Calculated properties

## Ge(100)-(2×1), with one H on each dimer atom, etch step (*Ge)2(*GeH)GeH + HF(g) → (*Ge)2(*GeH)GeF + H2(g) (HF replacing H), 1.28 nm² cell
r2SCAN+rVV10 results
change Δp in the outward component of the cell's electric dipole moment from the starting surface to the activated complex: -0.05 e Å
charge q on the reacting Ge at the TS geometry by Hirshfeld partitioning: 0.17 e
charge q on the reacting F at the TS geometry by Hirshfeld partitioning: -0.27 e
Δμ per cell along the outward normal (final minus initial surface, any gaseous product removed): -0.22 e Å

## Si(100)-(2×1), with one H on each dimer atom, etch step (*Si)2(*SiH)SiF + HF(g) → (*Si)(*SiH)SiF2 + *SiH (HF breaking the Si-Si back bond; biaxially strained by -2%), 1.14 nm² cell
r2SCAN+rVV10 results
change Δp in the outward component of the cell's electric dipole moment from the starting surface to the activated complex: -0.09 e Å
charge q on the reacting F at the TS geometry by Hirshfeld partitioning: -0.13 e
charge q on the reacting H at the TS geometry by Hirshfeld partitioning: 0.05 e
dipole change Δμ per cell along the outward surface normal (adsorbed-product state minus starting surface): -0.10 e Å

## α-cristobalite SiO₂(101) slab with 4.9 surface NH₂ sites per nm², reaction NH2* + aniline → NHPh* + NH3 (surface group's replacement), periodic cell with a 1.63 nm² cross section
r2SCAN+rVV10 results
remark: the surface is metastable, as it has a lower form
Δμ_z per cell (z outward, surface after the step minus surface before, any gaseous product removed): -0.37 e Å

## (100) surface of Si₀.₅Ge₀.₅ in the 2×1 reconstruction with one Cl at each end of every dimer, etch step (*Ge)2(*GeCl)SiCl → the surface without it + SiCl2(g) (SiCl2 leaving, with its neighbour's Cl), at the Si that starts bonded to Cl at 2.04, Ge at 2.38, Ge at 2.39 and Ge at 2.46 Å, whose 2.39 Å bond breaks, whose 2.38 Å bond breaks, whose 2.46 Å bond breaks, 1.22 nm² cell
r2SCAN+rVV10 results
remark: for the first to leave a perfect terrace; one random arrangement of the alloy
Δμ per cell along the outward normal (final minus initial surface, any gaseous product removed): 0.10 e Å

## β-Si₃N₄(0001) with surface group densities of 6.0 nm⁻² for NH₂ and 6.0 nm⁻² for NH, etch step (*N)2(*NH)Ge(NH2) + HCl(g) → (*N)2(*NH)GeCl + NH3(g) (HCl replacing NH2; Ge in place of the reacting Si atom), periodic slab with a lateral area of 1.50 nm²
r2SCAN+rVV10 results
Δμ per cell along the outward normal (final minus initial surface, any gaseous product removed): -0.24 e Å